Within PBEsol, a (11-20) slab of Co4PtNi2 in R3m (d_slab = 3.8 Å) is found to have a mean density of states in a window of roughly ±0.2 eV centred on E_F of 1.409 states/eV per atom, a spin polarization near the Fermi level of -71.82 % and a highest spin magnetic moment among all atomic sites of 2.014 Bohr magnetons.

Co substituting for Ta (Co_Ta) in M-type lutetium tantalate in C2/c (1-in-4 replacement) was studied in AM05, where its total spin moment m_s of the cell equals 2 Bohr magnetons and its highest spin magnetic moment among all atomic sites equals 1.098 Bohr magnetons.

Within PBEsol, a (11-20) slab of InSnSb in R3m (d_slab = 6.3 Å) is found to have a calculated energy gap of 0.00 eV.

Within SG4, Sc6TeSSe in Cm is found to have a mean density of states in a window of roughly ±0.4 eV centred on E_F of 0.926 states/eV per atom.

Within r2SCAN, Mg6In2Ga in Immm is found to have a mean density of states in a window of roughly ±0.4 eV centred on E_F of 0.331 states/eV per atom and an energy relative to the composition-weighted average of Mg8Ga and In8Ga in their I4/mmm forms of -86.74 meV atom⁻¹.

Sn substituting for Al (Sn_Al) in La4AgZn2Al in R-3m (1-in-4 replacement) was studied in r2SCAN, where its substitutional energy equals -0.82 eV.

Within LDA, Ti substituting for Tl in Li2AgTlCl6 in R3 (1 in 4) (remark: doubtful: it includes the strain energy of another functional's geometry) is found to have a substitutional energy of -3.74 eV.

Ti2Au2AlTl in P-4m2 was studied in HSE06, where its elastic Debye temperature θ_D equals 273.8 K.